DFT results

[AM05] Sc₃Pd₂In₄ in P6̄: formation energy = -0.67 eV/atom
[SOGGA] MgLi2SnS4 in P-42m: formation energy = -1.00 eV/atom
[r2SCAN] Co₂AgGe₄ in R3̄m: formation energy = 0.04 eV/atom
[LAK] Zr₂Ir₃CuSi₄ in P4̄m2 (remark: doubtful: it includes the strain energy of another functional's geometry): formation energy = -0.83 eV/atom
[PBEsol] LaHfNO₂ in Pmma: formation energy = -2.86 eV/atom
[HSE06+D3(BJ)] C₆H₂Cl₄ in P2₁/c (remark: doubtful: it includes the strain energy of another functional's geometry): formation energy = -0.11 eV/atom
[PBEsol] YFeC₂ in Amm2: formation energy = -0.36 eV/atom
[r2SCAN] Mg₂LaBiO₆ in R3: formation energy = -2.50 eV/atom
[WC] MgCd₄Se₅ in I4̄ (remark: doubtful: it includes the strain energy of another functional's geometry): formation energy = -0.70 eV/atom
[PET-OMAD-S (machine-learned potential)] K2PdS2 in Pbam: formation energy = -0.92 eV/atom
[LDA] MnGa₂ in P4/mmm: formation energy = -0.19 eV/atom
[PBEsol] Y₃Pt₂Hg₃ in P6̄2m: formation energy = -0.88 eV/atom
[r2SCAN] Ca₃HfTiO₇ in I4mm: formation energy = -3.45 eV/atom
[PBEsol] CdZnTiSe₄ in I4̄: formation energy = -0.67 eV/atom
[PBEsol] Al₂Cr₂C₃ in C2/m: formation energy = 0.10 eV/atom
[PET-OMat-S (machine-learned potential)] Na₃CrCl₆ in P3̄1c: formation energy = -1.72 eV/atom; vs observed: formation enthalpy = -415.7 kcal/mol
[r2SCAN+D3(BJ)] Bi₂SSe₂ in R3m: formation energy = -0.44 eV/atom
[OFR2] SrMgNi₄Sn₂ in R3̄m (remark: doubtful: it includes the strain energy of another functional's geometry): formation energy = -0.23 eV/atom
[HSE06] SrLi2Y3S6 in C2/m: formation energy = -2.11 eV/atom
[r2SCAN] Ca2LaCuSe4 in Cmmm: formation energy = -1.78 eV/atom
[PBEsol] TiCo₅Ge₄ in P4/mmm: formation energy = -0.21 eV/atom
[PET-OMat-S (machine-learned potential)] MgCd₂SSe₂ in Cmc2₁: formation energy = -0.86 eV/atom
[r2SCAN] CuAgCdSiSe2Te2 in Aem2: formation energy = -0.32 eV/atom
[r2SCAN] CsMnVF6 in P312 (remark: doubtful: the run may have ended in a false, metastable or unconverged electronic or spin state): formation energy = -3.11 eV/atom
[PET-OMat-S (machine-learned potential)] Cr3Au in Pm-3n: formation energy = 0.32 eV/atom
[LDA] Sc5RhPt4 in P4/mmm (remark: doubtful: it includes the strain energy of another functional's geometry): formation energy = -1.16 eV/atom
[MS-PBEl] C7Si5 in Pm: formation energy = 0.50 eV/atom
[vdW-DF-cx] PdIn₂F₅ in P4/mmm (remark: doubtful: it includes the strain energy of another functional's geometry): formation energy = -1.57 eV/atom
[r2SCAN] Co₂SiGe in P2₁: formation energy = -0.24 eV/atom
[r2SCAN+D3(BJ)] tellurium disulfide (TeS₂) in P6₃/mmc: formation energy = 0.28 eV/atom
[SCAN] K₂BaIrO₄ in I4̄m2 (remark: doubtful: it includes the strain energy of another functional's geometry): formation energy = -1.78 eV/atom
[PET-OMat-S (machine-learned potential)] WAsBi in I4/mmm (remark: doubtful: it includes the strain energy of another functional's geometry): formation energy = 0.16 eV/atom